Calculated properties

With DFT (r2SCAN), we obtain for ZrBeGe (space group P63/mmc) a computed bandgap of 0.0 eV.
With DFT (r2SCAN), we obtain for Co3SnGe2 (space group P-62m) a G of 85 GPa and a Young's modulus of 217 GPa.